Ga<sub>2</sub>Al<sub>2</sub>PN<sub>3</sub> [Pmm2, No. 25] by DFT (PBEsol) -> lowest optical phonon at the zone centre (negative if imaginary) 114.6 cm⁻¹